Calculated properties

intermetallic MoRu3 [P-6m2] by DFT-r2SCAN -> density ρ 11.82 g cm⁻³, energy above the convex hull of competing phases 108 meV/atom, crystal binding energy relative to isolated atoms 6.07 eV atom⁻¹, N(EF) 0.97 per eV per atom
strontium indium phosphide (SrIn2P2) [P63/mmc] by r2SCAN+rVV10 -> density ρ 4.83 g cm⁻³, energy above the convex hull of competing phases -72 meV/atom, crystal binding energy relative to isolated atoms 3.65 eV atom⁻¹
zinc beryllium selenide (Zn3BeSe4) [I-42m] by r2SCAN+rVV10 -> density ρ 5.16 g cm⁻³, energy above the convex hull of competing phases 9 meV/atom, crystal binding energy relative to isolated atoms 3.32 eV atom⁻¹
α-Al4SiC4 by r2SCAN+rVV10 -> density ρ 3.04 g cm⁻³, energy above the convex hull of competing phases 51 meV/atom, crystal binding energy relative to isolated atoms 5.82 eV atom⁻¹ [measured: density = 3.03 g/cm³ (hexagonal)]
In3PTe3 [R3m] by r2SCAN+rVV10 -> density ρ 5.48 g cm⁻³, energy above the convex hull of competing phases 35 meV/atom, crystal binding energy relative to isolated atoms 3.08 eV atom⁻¹
cesium silver zirconium telluride (CsAgZrTe3) [Cmcm] by r2SCAN+rVV10 -> density ρ 5.98 g cm⁻³, energy above the convex hull of competing phases 29 meV/atom, crystal binding energy relative to isolated atoms 3.85 eV atom⁻¹
Li12RhZn6 [R-3] by r2SCAN+rVV10 -> density ρ 3.13 g cm⁻³, energy above the convex hull of competing phases 34 meV/atom, crystal binding energy relative to isolated atoms 1.99 eV atom⁻¹, N(EF) 0.38 per eV per atom
intermetallic AgCd7 [Fm-3m] by DFT-r2SCAN -> density ρ 8.93 g cm⁻³, energy above the convex hull of competing phases 38 meV/atom, N(EF) 0.35 per eV per atom
potassium gold phosphide (K2AuP) [Cmcm] by DFT-r2SCAN -> density ρ 4.54 g cm⁻³, energy above the convex hull of competing phases -60 meV/atom, crystal binding energy relative to isolated atoms 2.73 eV atom⁻¹
Ge2Te3 [P-31m] by HSE06+D3 -> density ρ 6.43 g cm⁻³, energy above the convex hull of competing phases 29 meV/atom
erbium ruthenium silicide (Er2Ru3Si5) [Ibam] by DFT-r2SCAN -> density ρ 8.09 g cm⁻³, energy above the convex hull of competing phases -36 meV/atom, N(EF) 0.15 per eV per atom
KYO2 [R-3m] by DFT-r2SCAN -> density ρ 4.15 g cm⁻³, energy above the convex hull of competing phases -141 meV/atom, crystal binding energy relative to isolated atoms 5.68 eV atom⁻¹
CaBi2Ta2O9 [I4/mmm] by r2SCAN+rVV10 -> density ρ 8.73 g cm⁻³, energy above the convex hull of competing phases 49 meV/atom, crystal binding energy relative to isolated atoms 6.16 eV atom⁻¹
Y8As3S4 [C2/m] by DFT-r2SCAN -> density ρ 4.95 g cm⁻³, energy above the convex hull of competing phases 20 meV/atom, crystal binding energy relative to isolated atoms 5.50 eV atom⁻¹, N(EF) 0.36 per eV per atom
copper zinc tungsten oxide (CuZnW2O8) [P1] by r2SCAN+U -> density ρ 7.82 g cm⁻³, energy above the convex hull of competing phases 5 meV/atom
lithium strontium tantalum oxide (LiSr3TaO6) [R-3c] by DFT-r2SCAN -> density ρ 5.85 g cm⁻³, energy above the convex hull of competing phases -19 meV/atom, crystal binding energy relative to isolated atoms 5.99 eV atom⁻¹
scandium silicide (Sc2Si) [Pnma] by r2SCAN+rVV10 -> density ρ 3.22 g cm⁻³, energy above the convex hull of competing phases 60 meV/atom, crystal binding energy relative to isolated atoms 5.09 eV atom⁻¹, N(EF) 0.46 per eV per atom
Os3Si7 [Im-3m] by DFT-r2SCAN -> density ρ 8.48 g cm⁻³, energy above the convex hull of competing phases 194 meV/atom, crystal binding energy relative to isolated atoms 5.94 eV atom⁻¹, N(EF) 0.40 per eV per atom
D022 NbGa3 by vdW-DF-cx -> density ρ 8.04 g cm⁻³, energy above the convex hull of competing phases -24 meV/atom, N(EF) 0.17 per eV per atom
K2Ca4Si8O21 [P-1] by DFT-r2SCAN -> density ρ 2.76 g cm⁻³, energy above the convex hull of competing phases -3 meV/atom, crystal binding energy relative to isolated atoms 6.16 eV atom⁻¹
barium nickel oxide (Ba3NiO5) [I4/mcm] by DFT-r2SCAN -> density ρ 5.97 g cm⁻³, energy above the convex hull of competing phases 73 meV/atom, crystal binding energy relative to isolated atoms 5.02 eV atom⁻¹, N(EF) 0.38 per eV per atom
BaSn2P2 [P42mc] by DFT-r2SCAN -> density ρ 4.79 g cm⁻³, energy above the convex hull of competing phases 58 meV/atom, crystal binding energy relative to isolated atoms 3.62 eV atom⁻¹
MnP-type MoAs by DFT-PBEsol -> density ρ 8.95 g cm⁻³, energy above the convex hull of competing phases 35 meV/atom, N(EF) 0.55 per eV per atom
Ag2HgSiSe2S2 [C2] by DFT-r2SCAN -> density ρ 5.80 g cm⁻³, energy above the convex hull of competing phases 37 meV/atom, crystal binding energy relative to isolated atoms 3.09 eV atom⁻¹
magnesium vanadium oxide (MgV4O10) [P-1] by r2SCAN+U -> density ρ 3.40 g cm⁻³, energy above the convex hull of competing phases 52 meV/atom
BaIrO4 [P-1] by DFT-r2SCAN -> density ρ 6.62 g cm⁻³, energy above the convex hull of competing phases 71 meV/atom, crystal binding energy relative to isolated atoms 5.00 eV atom⁻¹
WFeSi [F-43m] by DFT-r2SCAN -> density ρ 10.64 g cm⁻³, energy above the convex hull of competing phases 95 meV/atom, crystal binding energy relative to isolated atoms 5.94 eV atom⁻¹
GdTe2 [Immm] by DFT-r2SCAN -> density ρ 7.22 g cm⁻³, energy above the convex hull of competing phases 24 meV/atom, crystal binding energy relative to isolated atoms 4.22 eV atom⁻¹, N(EF) 0.32 per eV per atom
Na5Tm4Si4O16F [I-4] by r2SCAN+rVV10 -> density ρ 5.68 g cm⁻³, energy above the convex hull of competing phases -3 meV/atom
ScZr2Bi [Cmcm] by DFT-r2SCAN -> density ρ 7.58 g cm⁻³, crystal binding energy relative to isolated atoms 4.73 eV atom⁻¹, N(EF) 0.576 per eV per atom
stannite CuZn2InS4 [I-42m] by r2SCAN+rVV10 -> density ρ 4.51 g cm⁻³, energy above the convex hull of competing phases 5 meV/atom, crystal binding energy relative to isolated atoms 3.60 eV atom⁻¹
1T-TiSe2 [P-3m1] by r2SCAN+D4 -> density ρ 5.10 g cm⁻³, energy above the convex hull of competing phases -42 meV/atom, N(EF) 0.16 per eV per atom [measured: density = 5.26 g/cm³ (hexagonal)]